{"compound": "La3NiPd2Sn3", "space_group": "P-62m", "method": "PBEsol+SOC", "T_c using a Morel–Anderson pseudopotential μ* of 0.10 [K]": 0.00, "T_c using a Morel–Anderson pseudopotential μ* of 0.16 [K]": 0.00}
{"compound": "Y4ZnTe3", "space_group": "Cmmm", "method": "r²SCAN", "T_c using a Morel–Anderson pseudopotential μ* of 0.10 [K]": 0.00, "T_c using a Morel–Anderson pseudopotential μ* of 0.16 [K]": 0.00}
{"compound": "Y2CoGa8", "space_group": "P4/mmm", "method": "r²SCAN", "T_c using a Morel–Anderson pseudopotential μ* of 0.10 [K]": 1.1, "T_c using a Morel–Anderson pseudopotential μ* of 0.16 [K]": 0.24}
{"compound": "Ba3Zn2Si4", "space_group": "C2/m", "method": "r²SCAN", "T_c using a Morel–Anderson pseudopotential μ* of 0.10 [K]": 0.00, "T_c using a Morel–Anderson pseudopotential μ* of 0.16 [K]": 0.00}